DFT results

1. Ag$_{2}$HgSnS$_{2}$Te$_{2}$ [C2, No. 5]: DFT-r2SCAN lattice parameter a 13.77 Å, lattice parameter b 6.085 Å, c lattice constant 6.090 Å
2. WPt$_{2}$Cu(110) slab [P4/mmm, No. 123], 7.8 Å thick film: SOGGA density of states within about 0.2 eV of the Fermi energy 0.698 states/eV per atom